* vapor-phase ligand metathesis of Sc(CH3)Br2 with Al(CH3)3 giving Sc(CH3)2Br and Al(CH3)2Br: collision-limit rate theory on CCSD(T)//ωB97X-D3(BJ) (remark: not checked against measurements; no saddle was found, and the real rate may be far lower; the pair may be trapped as a complex) log10 k∞ at 100 °C (upper limit, k∞ in cm³ molecule⁻¹ s⁻¹) -16.8, log10 k∞ at 200 °C (upper limit, k∞ in cm³ molecule⁻¹ s⁻¹) -15.0, log10 k∞ at 300 °C (upper limit, k∞ in cm³ molecule⁻¹ s⁻¹) -13.8, log10 k∞ at 400 °C (upper limit, k∞ in cm³ molecule⁻¹ s⁻¹) -13.0
* Sb_4 on clean RuAl(110), unreacted with the surface: DFT-PBEsol (remark: the same calculation in r2SCAN+rVV10 missed its lab check) energy difference between heaped or upright and flat-lying structures (former minus latter) 2.51 eV
* bilayer of GaSe-type Ga2SeTe (Se-Ga-Ga-Te from the bottom) on SnSe2 in AbC CaaC stacking, sites lettered from the bottom, anions in capitals, strained to a common lattice: optB86b-vdW (remark: not checked against measurements; rough, as the gap is nearly or fully closed; sensitive to the choice of valence shells) energy relative to AbC AbbA stacking 94.96 meV per unit cell, interlayer distance between facing atomic planes 3.819 angstrom
* anatase TiO2 in #141, N-on-O substitution, net spin 2 μB at charge +3 and 1 μB at charge +2, in a metastable form at charge +3: DD-r2SCAN (remark: one charge is never the lowest (negative U); one vibration describes it poorly; such barriers missed their lab check, and real ones can be far lower) electron capture barrier Eb (classical, CCD, initial charge state q = +3) 0.25 eV, Marcus barrier for conduction-band electron capture by the +3 charge state 0.13 eV
* vapor-phase ligand metathesis of SnCl4 with Ga(CH3)3 giving Sn(CH3)Cl3 and Ga(CH3)2Cl: transition-state theory with Eckart tunneling on ωB97M-V//ωB97X-D3(BJ) (remark: not checked against measurements) high-pressure-limit log₁₀(reaction efficiency per collision) at 100 °C -8.1, high-pressure-limit log₁₀(reaction efficiency per collision) at 200 °C -7.6, high-pressure-limit log₁₀(reaction efficiency per collision) at 300 °C -7.2, high-pressure-limit log₁₀(reaction efficiency per collision) at 400 °C -6.8
* added Ag atom in a-SiCN:H (H content 21 at.%), mean over cells' lowest sites: HSE06 on r2SCAN geometries (remark: not checked against measurements; the glass is a bond-switching model; the guest binds to a flaw of the glass in some cells) (+1/−1) thermodynamic transition level above the valence band edge 2.03 eV
* S_O near the amorphous HfO2/MoS2 monolayer heterointerface, 1.4 Å into the amorphous HfO2 from interface 2, at a site bonded to 3 Hf: HISS (remark: one site in one model; a metastable level in HSE06; includes a wider rearrangement of the stack; not converged with the cell's size; an unsure charge correction; the same calculation in HSE06 missed its lab check) energy separation from the monolayer MoS2 VBM up to the (+6/+5) transition level 0.45 eV
* gaseous PEt, name: ethylphosphorus: G0W0@ωB97X-D3(BJ)//ωB97X-D3(BJ) (remark: not checked against measurements) ionisation energy of occupied level 13, counted from the highest, degenerate levels grouped 24.7 eV
* c-BN, vacancy–C defect pair (V_B–C_B), charge 0, spin 1, about Cs symmetry, nucleus: B with 4 N at 1.51 to 1.60 Å, 4.01 Å from the atom with the most spin, mean of 2 alike: r2SCAN on HSE06 geometries nuclear quadrupole coupling constant of ¹¹B -0.72 MHz, N↑ − N↓ in the atom's Voronoi cell -0.004 electrons
* amorphous In-Ga oxide (In:Ga = 3:1), O atom (bonded to 1 In and 2 Ga; to 2 In and 2 Ga without the defect; 3.27 Å from the defect) at an O vacancy (charge +2; the missing O was bonded to 3 In and 1 Ga; nearest metals In at 1.9 Å, In at 2.2 Å, Ga at 2.4 Å, In at 2.6 Å and In at 3.3 Å): DFT (r2SCAN) (remark: such values missed their lab check; a learned potential made the glass) nuclear quadrupole coupling constant C_Q of ¹⁷O 2.77 MHz, asymmetry parameter η of the electric field gradient tensor 0.73
* Si-O bond breaking by HF2⁻(aq) in SiO2 modeled as a Si(OH)F2-OSiH3 cluster, 6 further explicit waters, etchant at 1 mol/L, associative path: ωB97M-V/SMD//B3LYP-D4 (remark: this method missed its lab check) gas-phase electronic contribution to ΔG‡ at 25 °C -2.1 kJ/mol, solvation part of ΔG_act (continuum model, T = 25 °C) -27.8 kJ/mol, ZPE part of the Gibbs barrier (25 °C) 4.2 kJ/mol, thermal enthalpy component of the free energy barrier at 25 °C -0.4 kJ/mol, entropic barrier −TΔS‡ at 25 °C 55.2 kJ/mol
* cubic Ga3AlP4 in #215, Fe-on-Al substitution, an ordered alloy: hybrid DFT (HSE06) (remark: this method missed its lab check) q_max (stable charge states) 0.00 e, lowest thermodynamically stable charge state -1 e